## tetragonal Ba2SnTiO6 (P4/mmm, #123), (001) biaxial strain, ε = -1%
DFT (PBE) results
cell parameter a: 4.078 angstrom
c: 8.255 angstrom
density ρ: 6.498 g cm⁻³
avg. NN distance r_NN: 2.185 angstrom
distance from barium to the closest atom in its first coordination shell: 2.855 angstrom
maximum first-shell bond length around barium: 2.948 angstrom

## trigonal Ga6Al2TeSe7 (P3m1, #156), (10-10) biaxial strain, ε = -1%
SevenNet-l3i5+D3(BJ) (machine-learned potential) results
average volume per atom: 25.0 Å³ per atom